Computed values

With DFT-PBEsol, we obtain for t-Hf0.5Zr0.5O2:Sr (P42/nmc) with 6.25% Sr on the cation sublattice and 3.12% charge-compensating V_O on the O sublattice (clamped to the polar phase's (001) plane at +2% biaxial strain, in its own lowest orientation, one quasi-random Hf15Zr15Sr2O62 cell) (remark: not checked against measurements; the tetragonal cell is distorted, and is tetragonal only on average) a theoretical band gap (counting any defect levels) of 4.0 eV. Calculations on Be-substituted m-phase HfO2 (P21/c) with a Be cation fraction of 3.12% and a compensating O-vacancy fraction of 1.56% (clamped to the polar phase's (111) plane at -2% biaxial strain, in its own lowest orientation, one quasi-random Hf31BeO63 cell) with DFT-r2SCAN (remark: not checked against measurements; the monoclinic phase is strongly distorted) yield a theoretical band gap (counting any defect levels) of 4.7 eV. With DFT (LDA), we obtain for AlN in the flat-layer P6_3/mmc-type hexagonal structure (planarity imposed), with Ga on 12.5% and Gd on 12.5% of cation sites (stress-free, one quasi-random Al36Ga6Gd6N48 cell) (remark: the same calculation in HSE06 missed its lab check; 4f levels left out) a theoretical band gap (counting any defect levels) of 2.3 eV. Calculations on polar orthorhombic (Pca21) Hf0.5Zr0.5O2 with Ba on 6.25% of the cation sites and Nb on 12.5% of the cation sites (stress-free, one quasi-random Hf13Zr13Nb4Ba2O64 cell) with DFT-PBEsol (remark: not checked against measurements) yield a theoretical band gap (counting any defect levels) of 2.5 eV.